Calculated properties

When the metathesis reaction PtCl₂(CO)₂ + SiH₂I₂ → PtClI(CO)₂ + SiH₂ClI in the gas phase is calculated with transition-state theory with Eckart tunneling on PBE0-D3(BJ)//ωB97X-D3(BJ) (remark: not checked against measurements), the log₁₀[k$_{∞}$(100 °C)/(cm³ molec⁻¹ s⁻¹)] is -24.6, the log₁₀[k$_{∞}$(200 °C)/(cm³ molec⁻¹ s⁻¹)] is -22.7, the log₁₀[k$_{∞}$(300 °C)/(cm³ molec⁻¹ s⁻¹)] is -21.4 and the log₁₀[k$_{∞}$(400 °C)/(cm³ molec⁻¹ s⁻¹)] is -20.4. We ran LDA on the polar Pca2₁ phase of ZrO$_{2}$ with 12.5 cat.% Y and compensating vacancies on 3.12% of O sites, the Y filling adjacent cation planes perpendicular to b in turn (stress-free, Zr28Y4O62 cell, single domain, axis 1 the long one and 3 along the polarization as counted from fluorite) (remark: not checked against measurements; the polar phase is strongly distorted) and found that its 31 component of the piezoelectric stress tensor e is 3.77 C m⁻², its 32 component of the piezoelectric stress tensor e is 0.10 C m⁻², its 15 component of the piezoelectric stress tensor e is 0.57 C m⁻² and its 24 component of the piezoelectric stress tensor e is 1.20 C m⁻². When the reaction O-H* + HfCp2Me2 → O-Hf(C5H5)2Me* + CH4 (HfCp2Me2 = bis(cyclopentadienyl)dimethylhafnium) at a full inhibitor layer of acetic acid (bound by AcOH + OH* → C2H3O2* + H2O; 6.7 per nm²), less one molecule per cell, on amorphous HfO2 with 6.7 OH per nm² (1.19 nm² cell) is calculated with rev-vdW-DF2//r2SCAN+rVV10 (remark: not checked against measurements; a surface atom is drawn up, over an unknown barrier; an unconfirmed saddle; one patch of a glass that a learned potential made), the E$_{TS}$ relative to the separated reactants is 0.77 eV, the activation energy from the adsorbed state is 1.40 eV and the change in transition-state energy on inhibition, inhibited minus uninhibited, most favourable site on each surface is 1.04 eV. We ran TASK on r2SCAN geometries on monoclinic β-Ga$_{2}$O$_{3}$ (C2/m) with 8.33% of the Ga atoms replaced by Ge (3.2×10²¹ cm⁻³) (periodic array of neutral dopants, site beside 4 O, at the undoped r2SCAN lattice, site symmetry m, no spin-orbit coupling) (remark: the same calculation in HSE06 missed its lab check; another form is close in energy, and other methods may prefer it) and found that its theoretical bandgap shift upon doping, measured between the host-like band edges is -0.400 eV. We ran PBE0-D3(BJ) on the gas-phase reaction GeH2Br2 → GeHBr2 + H and found that its d(Ge-H) to the leaving ligand in the reactant is 1.521 Å, its total Mayer-Wiberg bond order to the leaving ligand is 0.91, its compliance-based force constant of the bond that breaks is 278 N/m, its Bader charge of the leaving ligand in the reactant is -0.29 e and its D$_{e}$ to unrelaxed fragments is 333 kJ/mol. When MeOH adsorbed on bare Ge(100), with buckled dimers (p(2×2)) (coverage 0.78 per nm², intact) is calculated with ωB97M-V//r2SCAN+rVV10 (remark: the same calculation in r2SCAN+rVV10 missed its lab check), the adsorption energy (negative if bound) is -0.97 eV. We ran DD-r2SCAN on a silicon vacancy (VSi) in sinoite (Si$_{2}$N$_{2}$O) (net spin 1 μB at charge -1 and 0 μB at charge -2, in a metastable form at charge -1) (remark: one charge is never the lowest (negative U); such values missed their lab check) and found that its vertical photoluminescence energy for electron capture at charge -1 is 3.65 eV, its vertical photoionization energy for electron emission from charge state -2 is 6.04 eV, its vertical emission energy for recombination of a valence band hole with the defect in charge state -2 is 2.01 eV and its vertical optical ionization energy, hole to the valence band, initial charge state -1 is 4.40 eV. We ran DD-PBE0 on HSE06 geometries on Ag on Si's site in α-quartz SiO2 (space group P3221) (charge -2, spin 1/2, about C2 symmetry, nucleus: Si with 4 O at 1.55 to 1.66 Å, 3.34 Å from the atom with the most spin, mean of 2 alike) (remark: the isotropic part lacks core polarization) and found that its Si-29 contact hyperfine constant is -2.30 MHz and its ²⁹Si dipolar hyperfine coupling T (A∥ = a$_{iso}$ + 2T) is -0.88 MHz. We ran r²SCAN on the Σ15 (5-12)[11-2] symmetric tilt grain boundary in bcc Mo (remark: not checked against measurements) and found that its ideal work of separation is 4.52 J/m2. When the vacancy-hydrogen pair ($\mathrm{V_{Si}}$–$\mathrm{H_{i}}$) in 4H-SiC (4H polytype, charge -3, on the Si site with 4 C at 1.88 to 1.89 Å, atom: C with 1 H at 1.10 Å and 3 Si at 1.85 to 1.87 Å, 1.1 Å from the defect) is calculated with r2SCAN ΔSCF (remark: such values missed their lab check), the initial-state component of the carbon 1s XPS chemical shift, referenced to the same crystallographic site in the defect-free host is -1.56 eV and the ΔE$_{B}$(C 1s) due to final-state effects (vs. the same site in the pristine host) is 0.23 eV. We ran r2SCAN+rVV10 on HF adsorbed on bare anatase TiO2(001) (coverage 0.78 per nm², reacted: split into F (on Ti) and H (on O), 1 F-H bond opened) (remark: not checked against measurements; the real surface's reconstruction is left out) and found that its E$_{ads}$ for reactive adsorption from the gas phase (negative if exothermic) is -2.65 eV. We ran transition-state theory on r2SCAN+rVV10 on the reaction Si2Cl6(g) → Si2Cl5* + Cl* (dissociative adsorption) at the two atoms of one dimer (bare Si and bare Si) on 2×1-reconstructed Si(001) with all other surface sites terminated by H (2.36 nm² cell) (remark: this method missed its lab check on barriers) and found that its log10 k for the surface reaction of the adsorbed reactant (k in s⁻¹, 800 °C) is 10.9 and its log10 k for the surface reaction of the adsorbed reactant (k in s⁻¹, 1000 °C) is 11.0. When an O atom (bonded to 1 Ga and 2 Zn at 1.87 to 1.94 Å) in amorphous mixed oxide of indium, gallium and zinc in the atomic proportions 1:2:1 (defect-free, quenched sample 4) is calculated with r2SCAN with semicore states (remark: such values missed their lab check; a learned potential made the glass), the C_Q (e²qQ/h) of ¹⁷O is 3.27 MHz. When orthorhombic Pca2_1 ZrO$_{2}$ with Y and Sc on 6.25% and 6.25% of the cation sites and compensating V_O on 3.12% of the O sites (stress-free, one quasi-random Zr28Y2Sc2O62 cell, uniform polarization reversal with oxygen crossing the cation planes, through Pbcm) is calculated with LDA (remark: not checked against measurements; a more distorted form of the stress-free polar phase is lower), the polarization switching barrier is 141.3 meV per formula unit, the energy of the switched state relative to the initial state, with the dopant sites unchanged is -3.7 meV per formula unit and the P$_{sp}$ (half the switching charge along c) is 72.2 μC/cm2. We ran ωB97M-V/SMD//B3LYP-D4 on water attack on the SiN_x model cluster Si(OH)$_{3}$-NH$_{2}$ in the aqueous phase with rupture of the Si–N bond (no further explicit waters, etchant at 1 mol/L, associative path) (remark: this method missed its lab check; the change with temperature is unreliable; ωB97M-V's Si-N barriers are far below those from measured etch rates) and found that its largest free energy barrier at 80 °C measured from the reactants or any preceding minimum is 95.5 kJ/mol, its log10 of the Eyring rate constant per bond (s⁻¹) in pure water at 80 °C is -1.3, its largest free energy barrier at 160 °C measured from the reactants or any preceding minimum is 103.4 kJ/mol and its log10 of the Eyring rate constant per bond (s⁻¹) in pure water at 160 °C is 0.5. We ran rev-vdW-DF2 on the reaction Ru(acac)* + O* → Ru(CH3C(O)CHC(CH2)O)* + OH* on Ru(0001) (acac: acetylacetonate) and found that its C-H separation at the saddle point for the dissociating bond is 1.55 Å, its d$_{TS}$(H-O), forming bond is 1.13 Å, its ν‡ (magnitude of the imaginary frequency, fixed slab) is 787 cm-1, its net Bader charge of the adsorbate at the transition state is -0.88 e and its zero-point energy contribution to the forward activation barrier is -0.16 eV. We ran scalar-relativistic PBE0 on an isolated pair of neutral He and Re atoms (lowest electronic state found, head-on collision, by centre-of-mass energy) (remark: not checked against measurements; lacks spin-orbit coupling, which matters here) and found that its distance of closest approach r$_{0}$ at E = 1 eV is 1.946 Å, its distance of closest approach r$_{0}$ at E = 3 eV is 1.529 Å, its distance of closest approach r$_{0}$ at E = 10 eV is 1.159 Å, its distance of closest approach r$_{0}$ at E = 30 eV is 0.915 Å and its distance of closest approach r$_{0}$ at E = 100 eV is 0.667 Å. We ran rev-vdW-DF2 on the Al/Ni-terminated NiAl(110) surface with adsorbed Ni(CH$_{3}$C(O)CC(CH$_{3}$)O) (remark: this method missed its lab check) and found that its ΔE$_{form}$ (ref. Ni(s), CH$_{4}$(g), H$_{2}$O(g), H$_{2}$(g)) is 4.99 eV. We ran DD-RSH-CAM on Ru on Zn's site in zinc-blende ZnSe (space group F-43m) and found that its emission FWHM at 300 K for hole capture in charge state -1 is 0.26 eV. When the product complex of the gas-phase ligand exchange TiF4 + AlCl3 → TiClF3 + AlCl2F (singlet) is calculated with ωB97X-D3(BJ), the distance between the Ti and F atoms whose bond is broken in the reaction is 2.02 Å, the Mayer bond order of the Ti–F bond broken in the reaction is 0.38, the distance between the Al and Cl atoms whose bond is broken in the reaction is 4.05 Å, the Mayer bond order of the Al–Cl bond broken in the reaction is 0.00, the Ti-Cl internuclear distance for the bond formed in going from reactants to products is 2.15 Å and the Mayer bond order (MBO) of the Ti–Cl bond created during the reaction is 1.24. When perovskite (SrTiO$_{3}$)_8 containing 3 substitutional Sn at Ti positions (one quasi-random cell, stress-free, space group P1, pseudocubic axes a ≤ b ≤ c) is calculated with LDA (remark: not checked against measurements; functionals disagree on how polar it is; omits the quantum motion that keeps real SrTiO3 non-polar; includes local shifts around the defects), the polar displacement parallel to a averaged over titanium sites is 0.022 Å, the mean Ti polar displacement along the b axis is 0.019 Å and the c component of the average Ti polar displacement is 0.019 Å. When a surface Mg atom (bonded to 5 O, and to F of the adsorbate; 1.1 Å below the adsorbate-free surface's top heavy atom; one of 3 alike) beside reacted HF (split into F (on Mg) and H2O (with OH from the slab, with no bond to the surface)) on hydroxylated (111) surface of MgO with a bridging OH coverage of 13.1 nm⁻² (coverage 1.09 per nm²) is calculated with PBEsol ΔSCF on r2SCAN+rVV10 geometries (remark: its lab check passed, but had no case like this; its calibration, in a metal, may not carry over; other products may be lower), the Mg 2p3/2 core-level binding energy (CLBE, from the surface's pre-adsorption vacuum level, aligned to one measured peak) is 51.64 eV. When gas-phase negative ion formation via e⁻ + SeBr$_{2}$ → SeBr⁻ + Br is calculated with PBE0-D3(BJ)//ωB97X-D3(BJ) (remark: not checked against measurements), the minimum energy thermochemically required for the reaction at 0 K is -0.30 eV. We ran scalar-relativistic Hartree-Fock on a two-atom system of uncharged Cl and Re in free space (lowest electronic state found, spin-unrestricted) (remark: unlike r2SCAN's) and found that its number of unpaired electrons (n$_{α}$ − n$_{β}$) at r = 1.1 Å is 2, its number of unpaired electrons (n$_{α}$ − n$_{β}$) at r = 1.3 Å is 2, its number of unpaired electrons (n$_{α}$ − n$_{β}$) at r = 1.4 Å is 4 and its number of unpaired electrons (n$_{α}$ − n$_{β}$) at r = 2 Å is 6.